{"compound": "TaYN2", "space_group": "P63/mmc, hexagonal", "system": "La_Y center, on 1 of 8 sublattice sites", "method": "r2SCAN", "density of electronic states g(E) within roughly 0.4 eV on either side of the Fermi level [states/eV per atom]": 0.048}
{"compound": "Ag4Pt7IrZr4", "space_group": "Immm, orthorhombic", "system": "middle impurity pair", "method": "HSEsol", "density of electronic states g(E) within roughly 0.4 eV on either side of the Fermi level [states/eV per atom]": 0.308}